Calculations on the reaction Ga-O + HF → Ga-F + H-O of one molecule with one Ga-O bond in InGaZnO4 with an amorphous structure (at one 1.92 Å bond picked as typical, with the attacked Ga bonded to 5 O, and the leaving O to 1 Ga, 2 Zn and 1 In at angles of 102°, 105° and 109° to the bond, before the molecule comes) with r2SCAN+rVV10 (remark: a learned potential made the glass) yield a Bader charge on Ga at the site of attack of 1.93 e and a Bader charge of the leaving oxygen of -1.27 e.